In6S4Se2Te3 (Cm) was studied in r²SCAN+D3(BJ) (remark: doubtful: it includes the strain energy of another functional's geometry), where its formation energy equals -0.6 eV atom⁻¹. Within LDA, ordered LiBr0.5I0.5 (P4/mmm) is found to have a formation energy of -1.6 eV atom⁻¹. Au3Sn (I4/mmm) was studied in HSE06 (remark: doubtful: it includes the strain energy of another functional's geometry), where its formation energy equals 0.0 eV atom⁻¹. RuRh2In3 (I4/mmm) (I4/mmm order with 67% unlike pairs) was studied in r2SCAN, where its formation energy equals -0.4 eV atom⁻¹.